Simulation summary

Within r2SCAN+U, Ba2IrNiO6 [Fm-3m, No. 225] is found to have a magnetization of 0.00 T.

Within r²SCAN, CaInZn2 [Pmma, No. 51] is found to have a mass density of 5.68 g/cm3, an energy relative to the most stable decomposition products of 32 meV atom⁻¹, a crystal binding energy relative to isolated atoms of 2.22 eV/atom and a DOS(EF) of 0.33 per eV per atom.

FeMnN3Si [C2, No. 5] was studied in r²SCAN, where its maximum local moment m_max equals 3.57 Bohr magnetons and its magnetization equals 0.00 T.

AgAs2LiMn2 [P4222, No. 93] (transition: Néel) was studied in r2SCAN fit to orders, where its Weiss constant from a fit to ordered spin states equals -1688 K, its magnon bandwidth W from a fit to the energies of magnetic configurations equals 125 meV and its magnon speed from a fit to the energies of magnetic configurations equals 28.8 km/s.

Sm3Tl5 [Cmcm] was studied in GGA-PBE (remark: 4f moments left out), where its magnetic moment per atom equals 0.00 μB/atom.

Within PBE against the same mixture, Au3La3Sb4 [I-43d, No. 220] (compare: mixture) is found to have a ΔE_PBE vs. competing-phase mixture of -61 meV atom⁻¹.

Within GGA-PBE, Fe6GaSn [Fm-3m, No. 225] is found to have a calculated band gap of 0.00 eV.

Within r²SCAN, Mo6NaS6Se2 [R-3, No. 148] (remark: the magnetic order is undecided) is found to have a maximum local moment m_max of 0.11 Bohr magnetons, a magnetization of 0.05 T, an abs(P(EF)) of 26 % and a FM stabilisation energy against the most favourable competing order of 2.2 meV per magnetic atom.

Within r²SCAN, BiCa2Rh2 [C2/c, No. 15] is found to have an enthalpy of formation of -0.60 eV/atom.

BrIrSe [C2/m, No. 12] was studied in HSE06, where its calculated minimum direct band gap equals 1.79 eV.

CsAuSe [Cmcm] was studied in r2SCAN+rVV10, where its mass density equals 6.50 g/cm3, its energy relative to the most stable decomposition products equals -35 meV atom⁻¹ and its crystal binding energy relative to isolated atoms equals 3.29 eV/atom.

As2Ba5F10Mn3 [P4mm, No. 99] was studied in r2SCAN+U, where its maximum local moment m_max equals 4.27 Bohr magnetons, its magnetization equals 0.15 T and its FM stabilisation energy against the most favourable competing order equals -1537 meV per magnetic atom.